DFT results

Ca3Mg4Y2 in P-3m1, (0001) surface, 10.2 Å slab by PBEsol => γ_surf 0.55 J m-2
TaNb9 in P4/mmm, (101) surface, 12.8 Å slab by AM05 => average DOS within approximately ±0.2 eV of the Fermi level 1.159 states/eV per atom
AsNbO4 in P-1, neutral copper in an interstitial position, 36-atom supercell by r2SCAN+D3(BJ) => maximum site-projected spin moment 0.181 μ_B
CaLaPt4Sn2 in P-6m2, lead dopant on a tin site, 1 of 8 replaced by HISS => average DOS within approximately ±0.4 eV of the Fermi level 0.398 states/eV per atom
cubic ReO3, bromine dopant on an oxygen site, 1 of 24 replaced by LDA => average DOS within approximately ±0.4 eV of the Fermi level 0.257 states/eV per atom
La2AsSe in P4/mmm, (110) surface, 12.1 Å film by r2SCAN (remark: doubtful) => average DOS within approximately ±0.2 eV of the Fermi level 0.328 states/eV per atom
GdTi2Ir2 in Fmmm by PBEsol+DMFT => largest lasting magnetic moment of any d shell in the paramagnetic regime 0.131 μ_B, largest equal-time local magnetic moment of any d shell 1.581 μ_B, mass enhancement factor 1.087
CaPtAs in Pmc2_1, hafnium dopant on a calcium site (next to 4 As and 6 Pt), 1 of 8 replaced by r2SCAN => energy of substitution 1.18 eV
Y2Au3Zn4Al in C222, mercury dopant on a gold site (8-fold site), 1 of 9 replaced by r2SCAN => lattice constant a 5.673 angstrom, b-axis length 5.697 angstrom, lattice constant c 11.76 angstrom, average bond length at the dopant site (8 nearest neighbors) 2.761 angstrom, change in cell volume per atom 0.892 %
CaPt2AlSi in P4/nmm, (100) surface, 8.3 Å film by r2SCAN => E_vac − E_F 3.97 eV
Cd7S3SeTe3 in Cm, bismuth dopant on a tellurium site (site 1 of 3), 1 of 9 replaced by r2SCAN => lattice constant a 7.571 angstrom, b-axis length 4.371 angstrom, lattice constant c 25.46 angstrom, average bond length at the dopant site (4 nearest neighbors) 2.824 angstrom, change in cell volume per atom 0.214 %
Sr3Au9Ag2 in C2/m, Ni substituting for Au (8-fold site), 1 in 18 by HSE06 => energy of substitution 0.87 eV
MoCoGe in Pnma, (001) surface, 13.9 Å slab by r2SCAN+rVV10 => average DOS within approximately ±0.2 eV of the Fermi level 0.836 states/eV per atom
C15 NbCr2 in Fd-3m, Re substituting for Cr, 1 in 16 by r2SCAN => lattice constant a 6.941 angstrom, average bond length at the dopant site (6 nearest neighbors) 2.514 angstrom, change in cell volume per atom 1.216 %
fluorite-type PtSn2 in Fm-3m, lutetium dopant on a tin site, 1 of 16 replaced by LDA (remark: doubtful: it includes the strain energy of another functional's geometry) => energy of substitution -1.74 eV
Ge6SiC in Cm by HISS => calculated E_gap 0.00 eV
MAX-phase Ti2GaN, silicon dopant on a gallium site, 1 of 8 replaced by N12 => average DOS within approximately ±0.4 eV of the Fermi level 0.453 states/eV per atom
HfW3C4 in P-1, Nb substituting for W (site 2 of 2), 1 in 12 by rev-vdW-DF2 (remark: doubtful: the cells may differ in a second way, such as a distortion that only some of them made, so their differences needn't come from the stated change) => average DOS within approximately ±0.4 eV of the Fermi level 0.301 states/eV per atom
BaPd2Al5 in Immm, (010) surface, 14.6 Å slab by r2SCAN => average DOS within approximately ±0.2 eV of the Fermi level 0.357 states/eV per atom
La2Pd4Ge3Si in P-4m2, neutral lanthanum vacancy, 30-atom cell, μ_i = μ_i(pure element) by optB88-vdW (remark: doubtful: it includes the strain energy of another functional's geometry) => formation energy E_f 4.16 eV
Mg2Cd3S4Te in R3m by PBEsol => hole effective mass (harmonic mean over directions) 0.397 m_0, G_H 15.96 GPa, E_VRH 43.55 GPa, c11 81.67 GPa, c12 42.33 GPa
MgV2Ir3 in P4/mmm by HSE06 => average DOS within approximately ±0.2 eV of the Fermi level 0.633 states/eV per atom
BaZn2Al in R-3m, (11-20) surface, 4.4 Å film by HSE06 => calculated E_gap 0.00 eV
MgLa3In12 in P4/mmm, strontium dopant on a lanthanum site (site 1 of 2), 1 of 6 replaced by HSE06 => average DOS within approximately ±0.4 eV of the Fermi level 0.366 states/eV per atom